DFT results

Crystal, Space group, System, Theory, Work function [eV], measured
Al2O (aluminum(I) oxide), No. 164, (01-11) slab, r²SCAN+rVV10, 3.91, -
(041)-oriented IrRu2V surface, No. 63, -, r2SCAN meta-GGA, 4.90, -
(100)-oriented O6Pt2Rh surface, No. 136, -, r2SCAN meta-GGA, 6.74, -
(0001)-oriented GaIn5NaPt3 surface, No. 164, -, r²SCAN+rVV10, 2.52, -
(001)-oriented BePt surface, No. 123, -, r2SCAN meta-GGA, 4.40, -
(101)-oriented AlGd surface, No. 57, -, r2SCAN meta-GGA, 3.19, -
V, Im-3m, (411) surface, r2SCAN meta-GGA, 3.81, V (Im-3m): work function = 4.12 eV (thermionic)
Fe3Pt, Pm-3n, (210) surface, r2SCAN meta-GGA, 4.50, -
La5NSe4, C2/m, (151) surface, r2SCAN meta-GGA, 2.20, -
(001)-oriented Ge3Ir2PtRb2 surface, No. 111, -, r2SCAN meta-GGA, 1.76, -
cochromite (cobalt chromite), -, (100) slab, r2SCAN meta-GGA, 4.29, -
KLa4Te5, R-3m, (10-17) surface, r²SCAN+rVV10, 2.78, -